Computed values

An O atom (bonded to 3 In; 2.48 Å from the defect) at an O vacancy (charge +2; the missing O was bonded to 3 In and 1 Zn; nearest metals In at 2.5 Å, In at 2.6 Å, Zn at 2.7 Å, In at 2.9 Å and In at 3.4 Å) in amorphous In-Ga-Zn-O (In:Ga:Zn = 3:1:1) was studied in DFT (r2SCAN) (remark: such values missed their lab check; a learned potential made the glass), where its ¹⁷O quadrupolar coupling constant C_Q equals 4.52 MHz and its quadrupole asymmetry parameter η equals 0.83.
Within LAK on r²SCAN geometries, an O atom (bonded to 1 In, 1 Ga and 1 Zn; 3.55 Å from the defect) at an O vacancy holding one H (charge +1; as H on metal; the missing O was bonded to 1 In, 1 Ga and 2 Zn; nearest metals Ga at 1.8 Å, Zn at 2.2 Å, In at 2.5 Å, Zn at 2.9 Å and Ga at 3.2 Å) in amorphous In-Ga-Zn oxide (In:Ga:Zn = 1:1:2) (remark: such values missed their lab check; a learned potential made the glass) is found to have a ¹⁷O quadrupolar coupling constant C_Q of 4.33 MHz.
An O atom (bonded to 2 Ga and 1 Zn at 1.79 to 2.20 Å) in amorphous GaZnO_x (Ga/Zn = 5/1) (pristine, quenched model 3) was studied in LAK on r²SCAN geometries (remark: such values missed their lab check; a learned potential made the glass), where its ¹⁷O quadrupolar coupling constant C_Q equals -4.82 MHz.
An O atom (bonded to 2 In and 2 Zn; 3.31 Å from the defect) at an O vacancy (charge +2; the missing O was bonded to 2 In and 2 Zn; nearest metals Zn at 2.2 Å, Zn at 2.2 Å, Ga at 2.7 Å, In at 2.8 Å and In at 2.9 Å) in amorphous In-Ga-Zn-O (In:Ga:Zn = 1:1:4) was studied in DFT (r2SCAN) (remark: such values missed their lab check; a learned potential made the glass), where its ¹⁷O quadrupolar coupling constant C_Q equals 2.19 MHz and its quadrupole asymmetry parameter η equals 0.86.